DFT results

Compound & Space group & System & lab value & Functional & Calculated E_gap [eV] \\
\hline
Co2AgAl & P-6m2 & - & - & HSE06 & 0.00 \\
La5AgZn4 & P4/mmm & (110) surface, 7.9 Å film & - & HSE12s & 0.00 \\
WIr2Al & P4/mmm, tetragonal & - & - & HSE06 & 0.00 \\
ilmenite-type ZnGeO3 & R-3, rhombohedral & - & - & HSE06 & 4.44 \\
W2MoGe2Si4 & I4mm, tetragonal & - & - & rev-vdW-DF2 & 0.00 \\
NiCuAl & Cmcm & - & - & HSE06 & 0.00 \\
NaCN4H3O & Pmma & - & - & HSE06+D3 & 6.26 \\
NiMoO4 & Cmcm, orthorhombic & - & NiMoO4 (C2/m): band gap = 2.2 eV & r2SCAN & 2.14 \\
ordered MgSe0.5Te0.5 & I-42d, tetragonal & - & - & HSE06 & 3.22 \\
(010) Sc3RhCo2Ge3 surface & Amm2, orthorhombic & 5.5 Å film & - & HSE06 & 0.00 \\
NbRh5 & - & film with its surfaces parallel to the (100) planes, about 8 Å thick, with Mo for the outermost Nb & - & HSE06 & 0.00 \\
(001) ScCuGa2 surface & Cmcm, orthorhombic & 9.5 Å film & - & HSE06 & 0.00 \\